Simulation summary

Formula  Space group  Theory  E_surf for the lowest-energy termination of the most easily formed face in the N-rich limit [J/m²]  Work function Φ for the most stable facet and termination at the N-rich limit [eV]
Y3Hf2N4  C2/m  r²SCAN  1.29  2.76